Computed values

| compound | space group | system | theory | remark | result |
|---|---|---|---|---|---|
| amorphous AlOF | - | ligand transfer F* + HI → I* + HF, which hands I to a top Al atom (originally bonded to 4 F and 2 O), 1.39 nm² cell | transition-state theory on RPBE//r2SCAN+rVV10 | r2SCAN+rVV10 missed its lab check on barriers; a higher saddle may lie on the way; a lower path may exist; one site of one small amorphous model; the barrier may be largely the molecule's release from another site; the starting site has a lower form | log10 of the rate of crossing the barrier in s⁻¹ (from the gas at 1 Torr, per free site, 150 °C) -10.8; log10 of the rate of crossing the barrier in s⁻¹ (from the gas at 1 Torr, per free site, 250 °C) -8.4; log10 of the rate of crossing the barrier in s⁻¹ (from the gas at 1 Torr, per free site, 350 °C) -6.7 |
| cubic CoSi2 | Fm-3m | freestanding [110]-oriented nanowire, 1.94 nm in diameter,, 89-atom Co30Si59 repeat unit | DFT-r2SCAN | this method missed its lab check on elements' work functions | work function 4.73 eV |
| amorphous In2O3 | - | In atom (bonded to 4 O at 2.04 to 2.10 Å), defect-free, quenched sample 5 | DFT-r2SCAN | such values missed their lab check, which had only other elements; a learned potential made the glass | quadrupole coupling C_Q of ¹¹⁵In 253 MHz; field-gradient asymmetry η 0.57 |
| beta-Ga2O3 | C2/m | nitrogen-vacancy pair (N_O–V_Ga), 4 O around the Ga site (mean 1.84 Å) and 3 Ga around the O site (mean 1.87 Å), M = 1 μ_B for charge -1, 0 μ_B for charge -2, charge -2 in its metastable form | DFT-r2SCAN | one charge is never the lowest (negative U); a lower electronic state was found; such values missed their lab check | relaxation energy (charge -1, from the geometry of charge -2) 1.60 eV; Huang Rhys factor (charge -1, from the geometry of charge -2) 56; effective phonon energy (charge -1, along the -1/-2 configuration coordinate) 25 meV; relaxation energy (charge -2, from the geometry of charge -1) 1.39 eV; Huang Rhys factor (charge -2, from the geometry of charge -1) 42; effective phonon energy (charge -2, along the -1/-2 configuration coordinate) 28 meV |
| NH3 on the (321) surface of molybdenum precovered with 14.4 NH species per nm² | - | slab area 1.11 × 10⁻¹⁴ cm² per cell | RPBE//rev-vdW-DF2 | the same calculation in rev-vdW-DF2 missed its lab check on clean surfaces; the search may have missed a lower arrangement of the layer | adsorption energy (negative if bound) -0.15 eV; change in adsorption energy from the clean surface (positive if weaker) 0.61 eV |
| AlN | - | yttrium-yttrium pair (Y_Al–Y_Al), charge -1, spin 1/2, about Cs symmetry, nucleus: Al with 4 N at 1.79 to 1.92 Å, 3.28 Å from the atom with the most spin | DFT-HSE06 | the isotropic part lacks core polarization | principal ²⁷Al hyperfine value (smallest in size) 9.89 MHz; principal ²⁷Al hyperfine value (middle in size) 10.5 MHz; principal ²⁷Al hyperfine value (largest in size) 11.6 MHz |
| a-InGaZnO (In:Ga:Zn = 4:1:1) | - | O vacancy with one H 3.5 Å away (charge 0; as H on metal; the missing O was bonded to 2 In, 1 Ga and 1 Zn; the metals nearest to the vacant site are Zn at 1.9 Å, In at 1.9 Å, Zn at 2.7 Å, In at 2.7 Å and In at 3.5 Å) | DFT-r2SCAN | not checked against measurements; a learned potential made the glass; it may ionize in a larger cell; this form is never the stable one in HSE06 | standard deviation of the whole ESR pattern from In, Ga and H hyperfine splittings 155.1 mT; standard deviation of the whole ESR pattern from In, Ga and H hyperfine splittings (without the nucleus that adds most) 15.8 mT; participation ratio of the spin (as a share of a cell of about 170 atoms) 0.060 |
| tetragonal (P42/nmc) ZrO2 co-doped with 6.25 at.% Mg and 12.5 at.% Nb (cation basis) | - | cell and ions relaxed to zero stress, single Zr26Nb4Mg2O64 SQS cell | DFT-PBEsol | not checked against measurements | calculated band gap (counting any defect levels) 2.98 eV |